Simulation summary

* a-SiO2 (4.1 OH/nm²), band of the antisymmetric deformation of CH3 bonded to C (mixed with the scissor of CH2 bonded to C and N; 5 modes per cell) at the reacting site after the step O-H* + SiMe3(NEt2) → O-SiMe2(NEt2)* + CH4, 1.5 nm² surface cell: PBEsol (remark: such values missed their lab check in r2SCAN+rVV10; one small patch, and a learned potential made the glass; the product may have lower forms) harmonic wavenumber (intensity-weighted mean) 1422 cm-1